[ωB97X-D3(BJ)] gaseous TaOBr2⁻, singlet, anion of: dibromooxotantalum: Ta-O distance = 1.719 Å, Ta-Br distance (center to ligand) = 2.501 Å, Br-Ta-Br angle = 136 degrees, Br-Ta-O angle = 112 degrees
[PBE0-D3(BJ)//ωB97X-D3(BJ)] gas-phase dissociation Ge(OH)(hfac) → Ge(OH) + hfac, hfac: hexafluoroacetylacetonato (remark: not checked against measurements): bond dissociation energy at 0 K = 4.16 eV
[r2SCAN+rVV10] wz-GaN:Ca,Nb with 4.17% Ca and 2.08% Nb as percentages of all cation sites, zero pressure, single Ga45Ca2NbN48 SQS realization, uniform (no nucleation or domain walls) switching through the layered hexagonal structure (remark: this method missed its lab check; real films switch at far lower fields): intrinsic coercive field from the path's steepest slope (forward) = 37.1 MV/cm, intrinsic coercive field from the path's steepest slope (backward) = 37.3 MV/cm
[LDA on r2SCAN+rVV10 geometries] isolated slab with 6 metal-atom layers built from bulk ferroelectric Pca21 HfO2 in the (100) orientation, P ∥ c, 2 NH3(ads) per face, 25 Å² cell (remark: not checked against measurements; it may have no barrier to the lower form; only metastable): surface energy (mean of both faces, relative to the crystal and free NH3 at 0 K) = 0.2 J/m2, energy relative to the bulk monoclinic (P21/c) phase and free NH3 at 0 K = 94.6 meV per cation, energy change from the bare film (per NH3 taken up, negative if favorable) = -1.369 eV